First-principles data

Nb2O5 (I41/amd, no. 141), gap: G0W0, wavelength: 589, thickness: 500 / r2SCAN with independent particles and G0W0's gap, at long wavelengths / n(0) (IPA): 2.25 / independent-particle birefringence Δn in the long-wavelength limit: 0.170; vs experimental value: Nb2O5 (B, C2/c): refractive index 2.64 (at 632.8 nm)
NaBa2Mg2Sb2As (P63/mmc, no. 194), gap: HSE06, wavelength: 589, thickness: 50 / r2SCAN with independent particles and HSE06's gap, at long wavelengths / n(0) (IPA): 2.93 / independent-particle birefringence Δn in the long-wavelength limit: 0.060
AgBiTi2O6 (Cm, no. 8), gap: HSE06, wavelength: 1550, thickness: 500 / r2SCAN with independent particles and HSE06's gap, at long wavelengths / n(0) (IPA): 2.38 / independent-particle birefringence Δn in the long-wavelength limit: 0.083
Cs2CdI2Cl2 (I4/mmm, no. 139), gap: HSE06, wavelength: 589, thickness: 500 / r2SCAN+rVV10 with independent particles and HSE06's gap, at long wavelengths / n(0) (IPA): 1.85 / independent-particle birefringence Δn in the long-wavelength limit: 0.081